First-principles data

Q: What does r2SCAN+D4 give for La2SiCl2 [#166] (temperature: 300)?
A: The τ_4ph⁻¹/τ_tot⁻¹ for heat-carrying modes (r2SCAN-BTE, T = 300 K) is 7 % and the thermal-conductivity-weighted median phonon mean free path at 300 K from r2SCAN BTE calculations is 44.1 nm.

Task: estimate the r2SCAN+U+rVV10 result for Cs2MnVBr6 [#225].
Answer: density 4.63 g/cm^3 and energy relative to competing phases 47 meV per atom

Q: What does r²SCAN give for GaAlTeO6 [#149]?
A: The calculated bandgap energy is 2.58 eV.

Q: What does HSE give for Ba2LaVO6 [#36]?
A: The calculated minimum direct energy gap is 4.36 eV.

Q: What does r2SCAN, averaged at 300 K give for Li4MgP2 [#25]?
A: The average effective mass of holes is 0.61 m₀.

Q: What does r2SCAN+rVV10 give for silicon carbide [#187]?
A: The density is 3.20 g/cm^3 and the cohesive energy is 6.53 eV atom⁻¹.
In experiments on SiC (phase not stated), the density is 3160 kg/m³ (293 K, high purity). In experiments on SiC (zincblende, F-43m), the cohesive energy is 6.15 eV per atom.

Q: What does r2SCAN, from the optical spectrum give for NbSbS2 [P-6m2] (wavelength: 633, thickness: 10)?
A: The ħω_p (Drude) is 5.44 eV.

Task: estimate the r²SCAN result for Zr5Ga3 [#193].
Answer: density 6.76 g/cm^3, energy relative to competing phases 0 meV per atom, cohesive energy 5.20 eV atom⁻¹ and DOS at the Fermi level 0.63 per eV per atom

Q: What does r²SCAN give for Ba3SnH2 [#63]?
A: The heat of formation is -0.67 eV atom⁻¹.

Task: estimate the HSE result for CsHg2ScCl6 [#119].
Answer: calculated minimum direct energy gap 2.80 eV

Q: What does r²SCAN give for strontium carbonate [#40]?
A: The net magnetization is 0.00 μ_B/atom.

Task: estimate the r²SCAN result for Sn2SbTe2 [I4/mmm].
Answer: integrated solar absorptance A_sol of an optically flat surface 26 %, LSPR quality factor −ε′/ε″ (λ = 633 nm) 0.72, reflectance at 633 nm 76 %, daylight transmittance at a film thickness of 10 nm 13 %, reflectance difference between polarizations at 633 nm 3 points and average interband ε2 from 800 to 2500 nm 84.6